Relaxed structures from a DFT study of Ga on Mg's site in MgO (Fm-3m)

They can include metastable forms and reference structures, such as a clean host or a free molecule. Learned potentials proposed many of the starting structures, and made any amorphous part.

A periodic cell (GaMg79O80, charge -1), relaxed in HSE06:
160
Lattice="4.2038 8.4076 -8.4076 8.4076 8.4076 4.2038 8.4076 -8.4076 4.2038" pbc="T T T"
O 8.408 4.205 -6.304
Mg 4.208 6.307 -6.31
O 6.305 6.331 -6.285
Mg 6.305 8.412 -6.297
Mg 12.602 0.004 -4.205
O 8.425 2.102 -4.179
Mg 10.506 2.102 -4.203
O 12.615 2.102 -4.198
Mg 4.207 4.201 -4.204
O 6.303 4.225 -4.178
Mg 8.4 4.2 -4.203
O 10.505 4.202 -4.203
Mg 12.602 4.199 -4.205
O 4.204 6.306 -4.204
Mg 6.302 6.308 -4.2
O 8.405 6.301 -4.203
Mg 10.505 6.303 -4.207
O 12.59 6.279 -4.205
O 6.306 8.409 -4.199
Mg 8.402 8.397 -4.204
O 10.484 8.387 -4.207
O 8.398 10.509 -4.21
Mg 10.45 10.509 -4.208
O 12.404 10.51 -4.206
O 10.484 12.632 -4.207
O 12.59 14.739 -4.205
O 8.408 -0.003 -2.102
Mg 10.509 -0.01 -2.108
O 12.612 0.003 -2.105
O 2.096 2.102 -2.098
Mg 4.196 2.102 -2.099
O 6.3 2.102 -2.092
Mg 8.408 2.102 -2.102
O 10.515 2.102 -2.111
Mg 12.619 2.102 -2.105
O 14.719 2.102 -2.105
O 4.203 4.2 -2.098
Mg 6.306 4.214 -2.096
O 8.408 4.207 -2.102
Mg 10.509 4.214 -2.108
O 12.612 4.2 -2.105
Mg 14.713 4.199 -2.093
O 6.306 6.31 -2.099
Mg 8.408 6.306 -2.102
O 10.509 6.31 -2.105
Mg 12.615 6.305 -2.106
O 14.713 6.279 -2.081
O 8.408 8.404 -2.102
Mg 10.509 8.411 -2.109
O 12.61 8.406 -2.102
Mg 14.712 8.411 -2.106
O 16.815 8.406 -2.101
Mg 8.408 10.509 -2.102
O 10.485 10.509 -2.085
Mg 12.615 10.51 -2.108
Mg 10.509 12.608 -2.109
O 12.61 12.613 -2.102
Mg 14.712 12.608 -2.106
O 14.711 10.51 -1.893
Mg 10.513 2.102 -0.059
Mg 6.31 -2.1 0.003
O 8.411 -2.098 -0.001
Mg 10.513 -2.104 -0.004
O 2.102 0.015 0
Mg 4.213 0.004 0.001
O 6.311 0.001 -0.001
Mg 8.415 0.003 -0.001
O 10.512 -0.021 -0.026
Mg 12.608 0.003 0
Mg 2.102 2.102 0
O 4.2 2.102 -0.006
Mg 6.309 2.102 -0.001
O 8.391 2.102 -0.025
O 12.635 2.102 -0.024
Mg 14.715 2.102 0.003
Mg 4.213 4.199 0.001
O 6.311 4.202 -0.001
Mg 8.415 4.2 -0.001
O 10.512 4.224 -0.026
Mg 12.608 4.201 0
O 14.714 4.202 0.005
Mg 16.809 4.214 0
Mg 6.31 6.304 0.003
O 8.411 6.302 -0.001
Mg 10.513 6.308 -0.004
O 12.611 6.306 0
Mg 14.71 6.304 0.004
O 16.812 6.31 0.001
Mg 18.913 6.308 -0.003
Mg 8.414 8.398 0
O 10.509 8.409 -0.005
Mg 12.615 8.41 0
O 14.711 8.387 0.026
Mg 16.808 8.411 0
O 18.912 8.409 0
Mg 10.508 10.509 -0.003
O 12.587 10.509 0.024
O 10.509 12.61 -0.005
Mg 14.709 10.509 0.06
O 10.511 2.102 1.895
Mg 6.306 -4.207 2.098
O 8.411 -4.207 2.103
Mg 10.51 -4.208 2.092
Mg 4.2 -2.101 2.098
O 6.306 -2.102 2.102
Mg 8.412 -2.103 2.106
O 10.51 -2.128 2.081
Mg 12.608 -2.103 2.106
O 4.2 0.003 2.101
Mg 6.305 0.003 2.105
O 8.407 -0.002 2.1
Mg 10.51 0.003 2.106
O 12.613 -0.002 2.101
Mg 14.714 0.003 2.109
Mg 4.201 2.102 2.094
O 6.282 2.102 2.078
Mg 8.413 2.102 2.105
Mg 12.608 2.102 2.107
O 14.738 2.102 2.085
O 4.2 4.2 2.101
Mg 6.305 4.201 2.105
O 8.407 4.205 2.1
Mg 10.511 4.201 2.105
O 12.613 4.205 2.101
Mg 14.714 4.2 2.109
O 16.815 4.207 2.102
O 6.306 6.306 2.102
Mg 8.412 6.307 2.106
O 10.51 6.332 2.081
Mg 12.608 6.307 2.106
O 14.714 6.302 2.105
Mg 16.815 6.306 2.102
O 18.916 6.302 2.099
O 8.411 8.411 2.103
Mg 10.51 8.412 2.093
O 12.61 8.411 2.105
Mg 14.713 8.397 2.108
O 10.509 -4.219 4.204
Mg 10.509 -2.164 4.204
O 12.632 -2.128 4.204
O 10.509 -0.209 4.203
Mg 8.412 0.003 4.203
Mg 12.607 0.003 4.205
O 14.739 -0.021 4.206
Ga 10.509 2.102 4.203
O 12.819 2.102 4.204
Mg 14.773 2.102 4.208
O 16.825 2.102 4.209
Mg 8.411 4.201 4.203
Mg 12.608 4.201 4.204
O 14.739 4.224 4.206
Mg 16.821 4.214 4.203
O 10.51 4.411 4.203
O 12.632 6.331 4.204
Mg 10.509 6.367 4.204
Mg 12.607 -2.103 6.302
Mg 14.713 0.003 6.302
Mg 12.605 2.102 6.302
O 14.737 2.102 6.33
Mg 16.818 2.102 6.314

A periodic cell (GaMg79O80, net moment 1 μB), relaxed in HSE06:
160
Lattice="4.2038 8.4076 -8.4076 8.4076 8.4076 4.2038 8.4076 -8.4076 4.2038" pbc="T T T"
Mg 4.204 6.308 -6.306
O 6.305 6.315 -6.299
Mg 6.306 8.41 -6.303
Mg 12.608 0.003 -4.204
O 8.412 2.102 -4.196
Mg 10.511 2.102 -4.201
O 12.612 2.102 -4.202
Mg 4.203 4.204 -4.202
O 6.305 4.21 -4.195
Mg 8.406 4.204 -4.201
O 10.507 4.203 -4.204
Mg 12.608 4.201 -4.204
O 4.204 6.306 -4.204
Mg 6.305 6.308 -4.201
O 8.406 6.304 -4.204
Mg 10.506 6.303 -4.205
O 12.605 6.297 -4.204
O 6.305 8.408 -4.202
Mg 8.405 8.404 -4.204
O 10.501 8.401 -4.205
Mg 12.6 8.396 -4.204
O 8.404 10.509 -4.206
Mg 10.48 10.509 -4.206
O 12.534 10.509 -4.204
O 10.501 12.618 -4.205
Mg 12.6 12.623 -4.204
O 12.605 14.722 -4.204
Mg 6.305 -0.004 -2.099
O 8.407 -0.001 -2.102
Mg 10.509 -0.004 -2.105
O 12.611 0.001 -2.103
O 2.1 2.102 -2.101
Mg 4.2 2.102 -2.1
O 6.304 2.102 -2.099
Mg 8.407 2.102 -2.102
O 10.511 2.102 -2.105
Mg 12.615 2.102 -2.104
O 14.715 2.102 -2.103
O 4.203 4.202 -2.101
Mg 6.306 4.207 -2.099
O 8.407 4.205 -2.102
Mg 10.509 4.207 -2.105
O 12.612 4.203 -2.103
Mg 14.713 4.201 -2.099
O 6.306 6.307 -2.101
Mg 8.407 6.306 -2.102
O 10.509 6.307 -2.103
Mg 12.611 6.303 -2.102
O 14.713 6.297 -2.096
Mg 6.308 8.407 -2.101
O 8.407 8.407 -2.102
Mg 10.507 8.407 -2.103
O 12.612 8.409 -2.104
Mg 14.713 8.396 -2.091
Mg 8.407 10.509 -2.102
O 10.501 10.509 -2.097
Mg 12.6 10.509 -2.092
Mg 16.825 10.509 -2.091
Mg 10.507 12.611 -2.103
O 12.612 12.61 -2.104
Mg 14.713 12.623 -2.091
O 14.713 10.509 -2.025
Mg 6.309 -2.099 0.001
O 8.409 -2.1 0
Mg 10.51 -2.105 -0.004
O 2.102 0.005 0
Mg 4.207 0.003 0
O 6.308 0.001 0
Mg 8.409 0 -0.003
O 10.51 -0.006 -0.009
Mg 12.612 0 -0.002
Mg 2.102 2.102 0
O 4.203 2.102 -0.002
Mg 6.304 2.102 -0.003
O 8.403 2.102 -0.009
Mg 10.511 2.102 -0.029
O 12.619 2.102 -0.008
Mg 14.716 2.102 -0.001
Mg 4.207 4.201 0
O 6.308 4.203 0
Mg 8.409 4.204 -0.003
O 10.51 4.21 -0.009
Mg 12.612 4.204 -0.002
O 14.713 4.203 0.002
Mg 16.812 4.207 0
Mg 6.309 6.303 0.001
O 8.409 6.304 0
Mg 10.51 6.308 -0.004
O 12.611 6.306 0
Mg 14.712 6.303 0.003
O 16.814 6.307 0
Mg 18.914 6.308 -0.001
Mg 8.41 8.404 0
O 10.51 8.408 -0.002
Mg 12.611 8.407 0.002
O 14.712 8.401 0.008
Mg 16.814 8.407 0.002
O 18.915 8.408 0
Mg 10.507 10.509 0.001
O 12.604 10.509 0.008
Mg 14.712 10.509 0.029
O 10.51 12.611 -0.002
O 10.51 2.102 2.025
Mg 6.308 -4.204 2.102
O 8.409 -4.205 2.102
Mg 10.509 -4.207 2.099
Mg 4.203 -2.099 2.102
O 6.306 -2.102 2.102
Mg 8.408 -2.105 2.102
O 10.51 -2.111 2.095
Mg 12.611 -2.105 2.102
O 4.202 0.001 2.102
Mg 6.303 0 2.102
O 8.409 0.001 2.103
Mg 10.51 -0.011 2.091
O 12.61 0.001 2.104
Mg 4.202 2.102 2.098
O 6.298 2.102 2.094
Mg 8.397 2.102 2.091
Mg 12.622 2.102 2.091
O 14.722 2.102 2.097
O 4.202 4.203 2.102
Mg 6.303 4.204 2.102
O 8.409 4.203 2.103
Mg 10.51 4.215 2.091
O 12.61 4.203 2.103
Mg 14.716 4.204 2.103
O 16.815 4.205 2.102
O 6.306 6.306 2.102
Mg 8.408 6.308 2.102
O 10.51 6.315 2.095
Mg 12.611 6.308 2.102
O 14.713 6.304 2.103
Mg 16.815 6.306 2.102
O 18.917 6.304 2.1
O 8.409 8.409 2.102
Mg 10.509 8.41 2.099
O 12.611 8.409 2.103
O 10.509 -4.209 4.204
Mg 10.509 -2.132 4.204
O 12.618 -2.111 4.204
O 10.509 -0.078 4.204
Mg 12.622 -0.011 4.204
O 14.722 -0.006 4.205
Ga 10.509 2.102 4.204
O 12.688 2.102 4.204
Mg 14.742 2.102 4.205
O 16.818 2.102 4.206
Mg 12.622 4.215 4.204
O 14.722 4.21 4.205
Mg 16.818 4.207 4.204
O 10.509 4.281 4.204
Mg 10.509 6.335 4.204
O 12.618 6.315 4.204
Mg 12.611 -2.105 6.306
O 12.61 0.001 6.304
Mg 14.716 0 6.306
O 14.721 2.102 6.313
Mg 16.817 2.102 6.309
O 12.61 4.203 6.304

A periodic cell (GaMg79O80, charge +1), relaxed in HSE06:
160
Lattice="4.2038 8.4076 -8.4076 8.4076 8.4076 4.2038 8.4076 -8.4076 4.2038" pbc="T T T"
Mg 4.202 6.308 -6.305
O 6.305 6.298 -6.316
Mg 6.305 8.411 -6.306
O 8.398 2.102 -4.213
Mg 10.512 2.102 -4.205
O 2.105 4.203 -4.205
Mg 4.202 4.205 -4.202
O 6.306 4.194 -4.211
Mg 8.41 4.206 -4.203
O 10.509 4.203 -4.208
O 4.204 6.305 -4.204
Mg 6.306 6.307 -4.202
O 8.406 6.305 -4.206
Mg 10.507 6.303 -4.205
O 6.303 8.407 -4.204
Mg 8.404 8.406 -4.204
O 10.517 8.417 -4.204
Mg 12.596 8.391 -4.204
O 8.403 10.509 -4.202
Mg 10.484 10.509 -4.204
O 10.517 12.602 -4.204
Mg 12.596 12.627 -4.205
O 14.714 10.509 -2.18
Mg 6.306 -0.001 -2.099
O 8.408 0.001 -2.103
Mg 10.509 -0.001 -2.106
O 12.61 -0.001 -2.103
O 2.105 2.102 -2.105
Mg 4.203 2.102 -2.098
O 6.308 2.102 -2.098
Mg 8.408 2.102 -2.103
O 10.507 2.102 -2.107
Mg 12.612 2.102 -2.107
O 14.71 2.102 -2.1
O 4.205 4.204 -2.102
Mg 6.306 4.204 -2.099
O 8.408 4.202 -2.103
Mg 10.509 4.205 -2.106
O 12.61 4.204 -2.103
Mg 14.712 4.2 -2.102
O 6.305 6.305 -2.101
Mg 8.408 6.305 -2.103
O 10.511 6.305 -2.104
Mg 12.609 6.302 -2.101
O 14.713 6.312 -2.112
Mg 6.308 8.405 -2.105
O 8.408 8.409 -2.103
Mg 10.508 8.405 -2.101
O 12.617 8.412 -2.108
Mg 14.713 8.391 -2.087
Mg 8.408 10.509 -2.103
O 10.518 10.509 -2.113
Mg 12.596 10.509 -2.087
Mg 16.831 10.509 -2.087
Mg 10.508 12.613 -2.101
O 12.617 12.606 -2.108
Mg 14.713 12.627 -2.087
Mg 6.308 -2.1 0
O 8.409 -2.102 0.001
Mg 10.51 -2.104 -0.003
O 2.102 0.002 -0.001
Mg 4.205 0.003 0
O 6.307 0 0.002
Mg 8.406 -0.003 -0.003
O 10.509 0.009 0.006
Mg 12.613 -0.002 -0.003
Mg 2.102 2.102 -0.001
O 4.206 2.102 0.003
Mg 6.303 2.102 0
O 8.418 2.102 0.008
Mg 10.509 2.102 -0.026
O 12.6 2.102 0.007
Mg 14.713 2.102 -0.003
Mg 4.205 4.2 0
O 6.307 4.203 0.002
Mg 8.406 4.206 -0.003
O 10.509 4.194 0.006
Mg 12.613 4.205 -0.003
O 14.71 4.203 0
Mg 16.812 4.204 -0.001
Mg 6.308 6.303 0
O 8.409 6.305 0.001
Mg 10.51 6.307 -0.003
O 12.612 6.305 -0.001
Mg 14.713 6.303 0.002
O 16.814 6.305 -0.002
Mg 18.915 6.307 -0.001
Mg 8.411 8.406 -0.001
O 10.513 8.407 -0.001
Mg 12.61 8.405 0.002
O 14.714 8.417 -0.008
Mg 16.817 8.405 0.001
O 18.917 8.407 -0.004
Mg 10.51 10.509 0.002
O 12.623 10.509 -0.008
Mg 14.714 10.509 0.025
Mg 6.309 -4.202 2.103
O 8.408 -4.204 2.1
Mg 10.511 -4.208 2.101
Mg 4.205 -2.099 2.103
O 6.306 -2.102 2.101
Mg 8.406 -2.105 2.099
O 10.51 -2.095 2.111
Mg 12.614 -2.105 2.1
O 4.204 -0.001 2.103
Mg 6.303 -0.002 2.1
O 8.413 0.005 2.107
Mg 10.51 -0.016 2.086
O 12.606 0.005 2.107
Mg 4.2 2.102 2.101
O 6.313 2.102 2.113
Mg 8.392 2.102 2.086
Mg 12.627 2.102 2.086
O 14.705 2.102 2.111
O 4.204 4.204 2.103
Mg 6.303 4.205 2.1
O 8.413 4.198 2.107
Mg 10.51 4.22 2.086
O 12.606 4.198 2.107
Mg 14.715 4.206 2.099
O 16.815 4.202 2.101
O 6.306 6.305 2.101
Mg 8.406 6.308 2.099
O 10.51 6.298 2.111
Mg 12.614 6.308 2.1
O 14.712 6.305 2.103
Mg 16.815 6.305 2.101
O 18.918 6.305 2.1
O 8.408 8.407 2.1
Mg 10.511 8.411 2.101
O 12.613 8.407 2.102
O 10.509 2.102 2.179
Mg 8.407 -8.404 4.202
O 8.406 -6.306 4.2
Mg 8.407 -4.208 4.202
O 10.51 -4.207 4.203
O 8.417 -2.095 4.203
Mg 10.51 -2.129 4.203
O 12.602 -2.095 4.204
Mg 12.627 -0.017 4.203
O 14.707 0.009 4.203
O 10.51 0.077 4.203
O 8.486 2.102 4.203
Ga 10.51 2.102 4.203
O 12.534 2.102 4.203
Mg 14.739 2.102 4.203
O 16.82 2.102 4.201
O 10.51 4.126 4.203
Mg 12.627 4.22 4.203
O 14.707 4.194 4.203
Mg 16.819 4.205 4.203
O 8.417 6.298 4.203
Mg 10.51 6.332 4.203
O 12.602 6.298 4.204
Mg 12.613 -2.105 6.307
O 12.606 0.005 6.299
Mg 14.716 -0.002 6.306
O 14.706 2.102 6.293
Mg 16.82 2.102 6.306
O 12.606 4.198 6.299

A periodic cell (GaMg79O80, net moment 1 μB), relaxed in HSE06:
160
Lattice="4.2038 8.4076 -8.4076 8.4076 8.4076 4.2038 8.4076 -8.4076 4.2038" pbc="T T T"
Mg 4.204 6.308 -6.307
O 6.305 6.314 -6.3
Mg 6.306 8.41 -6.303
O 8.413 2.102 -4.196
Mg 10.511 2.101 -4.202
Mg 4.204 4.203 -4.202
O 6.305 4.21 -4.195
Mg 8.406 4.203 -4.202
O 10.508 4.203 -4.205
O 4.204 6.305 -4.204
Mg 6.305 6.308 -4.201
O 8.406 6.304 -4.204
Mg 10.506 6.303 -4.205
O 12.605 6.296 -4.205
O 6.306 8.408 -4.203
Mg 8.405 8.403 -4.205
O 10.501 8.401 -4.205
Mg 12.601 8.396 -4.205
O 8.404 10.509 -4.206
Mg 10.481 10.509 -4.206
O 12.535 10.509 -4.205
O 10.501 12.617 -4.206
Mg 12.6 12.622 -4.205
O 12.605 14.722 -4.205
Mg 6.306 -0.004 -2.1
O 8.408 -0.001 -2.102
Mg 10.51 -0.004 -2.105
O 12.612 0.001 -2.104
O 2.1 2.101 -2.101
Mg 4.2 2.101 -2.1
O 6.304 2.101 -2.099
Mg 8.408 2.101 -2.102
O 10.512 2.101 -2.106
Mg 12.615 2.101 -2.105
O 14.715 2.101 -2.104
O 4.204 4.202 -2.101
Mg 6.306 4.207 -2.1
O 8.408 4.204 -2.102
Mg 10.51 4.207 -2.105
O 12.612 4.202 -2.104
Mg 14.713 4.201 -2.099
O 6.306 6.307 -2.101
Mg 8.408 6.305 -2.103
O 10.51 6.307 -2.104
Mg 12.612 6.303 -2.103
O 14.713 6.296 -2.096
Mg 6.308 8.407 -2.101
O 8.408 8.406 -2.103
Mg 10.507 8.407 -2.104
O 12.613 8.408 -2.104
Mg 14.713 8.396 -2.092
Mg 8.408 10.509 -2.103
O 10.501 10.509 -2.098
Mg 12.601 10.509 -2.092
Mg 16.825 10.509 -2.091
Mg 10.507 12.611 -2.104
O 12.613 12.61 -2.104
Mg 14.713 12.622 -2.091
O 14.713 10.51 -2.024
Mg 6.309 -2.1 0
O 8.409 -2.101 -0.001
Mg 10.511 -2.105 -0.004
O 2.102 0.005 -0.001
Mg 4.207 0.002 -0.001
O 6.308 0 0
Mg 8.409 -0.001 -0.003
O 10.511 -0.007 -0.009
Mg 12.612 -0.001 -0.003
Mg 2.102 2.101 -0.001
O 4.203 2.101 -0.002
Mg 6.304 2.101 -0.003
O 8.403 2.102 -0.009
Mg 10.511 2.102 -0.029
O 12.619 2.102 -0.008
Mg 14.716 2.101 -0.002
Mg 4.207 4.201 -0.001
O 6.308 4.203 0
Mg 8.409 4.204 -0.003
O 10.511 4.21 -0.009
Mg 12.612 4.204 -0.003
O 14.713 4.203 0.001
Mg 16.812 4.207 -0.001
Mg 6.309 6.303 0
O 8.409 6.304 -0.001
Mg 10.511 6.308 -0.004
O 12.612 6.305 -0.001
Mg 14.713 6.303 0.003
O 16.814 6.307 -0.001
Mg 18.914 6.308 -0.002
Mg 8.411 8.403 -0.001
O 10.51 8.408 -0.003
Mg 12.611 8.407 0.002
O 14.712 8.401 0.008
Mg 16.814 8.407 0.002
O 18.915 8.408 -0.001
Mg 10.507 10.509 0.001
O 12.604 10.509 0.008
Mg 14.712 10.509 0.029
O 10.51 12.61 -0.003
O 10.51 2.102 2.025
Mg 6.308 -4.204 2.101
O 8.409 -4.205 2.101
Mg 10.51 -4.207 2.098
Mg 4.204 -2.1 2.101
O 6.306 -2.102 2.101
Mg 8.408 -2.105 2.101
O 10.51 -2.112 2.095
Mg 12.612 -2.105 2.102
O 4.203 0.001 2.101
Mg 6.303 -0.001 2.101
O 8.409 0.001 2.102
Mg 10.51 -0.012 2.091
O 12.61 0.001 2.103
Mg 4.202 2.101 2.097
O 6.298 2.101 2.094
Mg 8.397 2.102 2.09
Mg 12.623 2.102 2.091
O 14.722 2.102 2.096
O 4.203 4.202 2.101
Mg 6.303 4.204 2.101
O 8.409 4.202 2.102
Mg 10.51 4.215 2.09
O 12.61 4.202 2.103
Mg 14.716 4.204 2.102
O 16.815 4.204 2.101
O 6.306 6.305 2.101
Mg 8.408 6.308 2.101
O 10.51 6.314 2.095
Mg 12.612 6.308 2.101
O 14.713 6.304 2.103
Mg 16.815 6.305 2.101
O 18.917 6.304 2.1
O 8.409 8.408 2.101
Mg 10.51 8.41 2.098
O 12.611 8.408 2.103
Mg 8.404 -8.405 4.203
O 8.409 -6.306 4.205
Mg 8.404 -4.207 4.203
O 10.51 -4.21 4.203
Mg 10.51 -2.132 4.203
O 12.618 -2.111 4.203
O 10.51 -0.079 4.203
Mg 12.622 -0.012 4.203
O 14.722 -0.007 4.204
Ga 10.51 2.102 4.202
O 12.688 2.102 4.203
Mg 14.742 2.102 4.205
O 16.819 2.102 4.205
Mg 12.623 4.215 4.203
O 14.722 4.21 4.204
Mg 16.818 4.207 4.203
O 10.51 4.28 4.203
Mg 10.51 6.335 4.203
O 12.618 6.314 4.203
Mg 12.611 -2.105 6.305
O 12.61 0.001 6.304
Mg 14.716 0 6.305
O 14.721 2.102 6.312
Mg 16.817 2.101 6.309
O 12.61 4.202 6.304
